## tetragonal ordered LaCoSn0.5Si0.5 (space group P4mm)
N12 results
net moment: 0.15 μB per atom

## tetragonal Al2GaAs2Sb (space group I-4m2), 1.5 GPa
DFT-LDA results
calculated smallest direct gap: 1.065 eV

## tetragonal Zn2CuMgSe4 (space group I-42m)
DFT (r2SCAN) results
lattice constant a: 5.646 Å
lattice constant c: 11.55 Å
density: 4.823 g/cm³
mean distance to the nearest neighbour: 2.431 Å
mean distance from Zn to its 4 nearest neighbours: 2.450 Å

## Heusler SnCo2Mn, -3% uniaxial deformation along [110]
DFT (PBEsol) results
lowest optical phonon at the zone centre (negative if imaginary): 201.0 cm⁻¹